gaseous InF3(NHMe2)
functional: PBE0-D3(BJ)
permanent electric dipole moment: 6.42 D
E_HOMO: -9.40 eV
computed HOMO-LUMO energy gap: 7.74 eV
zero-point vibrational energy (ZPVE): 265.3 kJ mol⁻¹
molar entropy under standard conditions of pressure, 298 K: 429 J/(mol K)
harmonic frequency of the mode with the highest IR intensity: 591 cm⁻¹

Hf0.5Zr0.5O2:Sc (Pca2₁, 6.25% cation-site substitution, 1.56% of O sites vacant for charge balance), biaxially strained (+2%) (111) film, single Hf15Zr15Sc2O63 SQS, coherent polarization reversal through the tetragonal structure
functional: r2SCAN+rVV10
mean displacement of the anion sublattice relative to the cation sublattice: 0.498 angstrom
anion effective charge Z_eff averaged over its displacement: -1.95 e

amorphous SiO2 slab bearing 4.1 OH per square nanometer of surface, band of the O-H stretch of hydrogen-bonded OH bonded to Si (one mode per cell) at the reacting site before the step O-H* + (O)2HfCl2* → (O)3HfCl* + HCl (earlier: HfCl4 binds at O-H and loses Cl as HCl, then the grafted group loses Cl as HCl to another O-H), 1.5 nm² per periodic cell
functional: r2SCAN+rVV10
remark: such values missed their lab check in r2SCAN+rVV10; one small patch, and a learned potential made the glass; rough for a hydrogen-bonded group
anharmonicity-corrected wavenumber (Morse model): 3385 cm⁻¹

CH3F on the Si-terminated PtSi(011) surface (axes b < a < c)
functional: rev-vdW-DF2
carbon–hydrogen bond length in the adsorbate: 1.10 angstrom
carbon–fluorine bond length in the adsorbate: 1.41 angstrom

vacuum-separated Hf0.5Zr0.5O2 (-111) slab containing 5 cation layers and constructed from the monoclinic structure (space group P21/c), layered Hf/Zr ordering, 1 adsorbed HCl per face, 44 Å² surface cell
functional: r2SCAN+rVV10
remark: not checked against measurements
γ_surf (mean of both faces, relative to the crystal and free HCl at 0 K): 0.63 J m-2
energy above the monoclinic bulk (space group P21/c), with HCl referenced to the free molecule at 0 K: 172.8 meV per cation
binding energy per adsorbed HCl relative to the pristine film (negative for favorable binding): -2.193 eV

bare bixbyite Y2O3(111)
functional: HSE06 ΔSCF on r2SCAN+rVV10 geometries
remark: its lab check passed, but had no case like this; its calibration, in a metal, may not carry over
Y 3d5/2 binding energy (interior line, about 4 Å deep, referenced to the vacuum level, calibrated to one measured line): 160.86 eV

cubic C (carbon) (space group Fd-3m), platinum interstitial defect (Pt_i)
functional: r2SCAN with HSE06 band edges
remark: a lower state may be missing; a charge may not be stable
lowest stable defect charge state: -2 e

the reaction BF2* → BF* + F* on Mo(321) precovered with 23.4 B per nm², 1.11 nm² cell
functional: RPBE//rev-vdW-DF2
remark: not checked against measurements; the surface itself rearranges; the layer rearranges into a lower form than its reference; the layer has a lower arrangement that the search missed
reaction energy at infinite separation of the adsorbed species: 0.30 eV

zinc-blende GaP (space group F-43m), interstitial Cr
functional: r2SCAN
remark: a lower state may be missing
μ_Cr in the PAW sphere at defect charge state q = 0: 3.12 μ_B
μ_Cr in the PAW sphere at defect charge state q = -1: 2.71 μ_B

antipolar orthorhombic (Pbca) HfO2 with Si on 6.25% of the cation sites, with the dopants filling adjacent cation planes in turn, normal to the polar phase's c axis, unstrained Hf30Si2O64 supercell
functional: PBEsol
remark: not checked against measurements
energy relative to the polar o-phase (Pca2_1): 14.6 meV per formula unit

P6_3mc ZnS, at its own relaxed lattice constants
functional: LDA
remark: not checked against measurements
kt²: 0.3 %

random bcc W0.917Re0.083 alloy
functional: r2SCAN
average Bader charge on W: 0.06 e
average Bader charge on Re: -0.68 e

amorphous indium gallium zinc oxide with an atomic ratio of In:Ga:Zn = 1:3:2, H atom (neighbours Ga at 1.55 Å (which has 3 O); nearest O at 2.48 and 2.64 Å) at an O vacancy holding one H (charge -1; as H on metal; the missing O was bonded to 3 Ga; nearest metals Ga at 1.4 Å, In at 2.1 Å, Zn at 2.4 Å, Ga at 3.3 Å and Ga at 3.4 Å)
functional: LAK on r2SCAN geometries
remark: such values missed their lab check, which had only other elements; a learned potential made the glass; metals trap two of the electrons, and in HSE06 such forms are almost never as stable as charge +1
²H C_Q: 0.077 MHz
electric-field-gradient (EFG) asymmetry η: 0.09

amorphous Ga2O3, Ga atom (neighbours O at 1.86, 1.92 and 1.94 Å; H at 1.54 Å; nearest metal Ga at 3.16 Å; 1.54 Å from the defect) at an O vacancy holding one H (charge +1; as H on metal; the missing O was bonded to 3 Ga; nearest metals Ga at 1.7 Å, Ga at 2.5 Å, Ga at 2.6 Å, Ga at 3.6 Å and Ga at 3.6 Å)
functional: HSE06 on r2SCAN geometries
remark: such values missed their lab check; a learned potential made the glass; includes a lasting rearrangement of the glass
NQCC C_Q for Ga-71: -31.2 MHz
electric-field-gradient (EFG) asymmetry η: 0.52

pristine RuAl (110) facet, surface Ru atom (bonded to H, 6 Al and 4 Ru, and to Cl of the adsorbate; 0.1 Å above the adsorbate-free surface's top heavy atom) beside reacted HCl (split into Cl (on Al and Ru) and H (on Ru)), coverage = 1.00/nm2
functional: RPBE ΔSCF on r2SCAN+rVV10 geometries
remark: its lab check passed, but had no case like this; its calibration, in a metal, may not carry over; other products may be lower
binding energy E_b of the ruthenium 3d5/2 level with respect to the Fermi energy after calibration to one experimental line: 278.82 eV

gas-phase reaction SnCl3(OSiH3) → SnCl2(OSiH3) + Cl
functional: PBE0-D3(BJ)
Sn-Cl bond length to the leaving ligand in the reactant: 2.295 angstrom
Wiberg-Mayer bond order to the leaving group (total): 0.84
relaxed force constant of the dissociating bond: 245 N/m
net Bader charge on the leaving group in the reactant: -0.53 e
D_e to unrelaxed fragments: 359 kJ mol⁻¹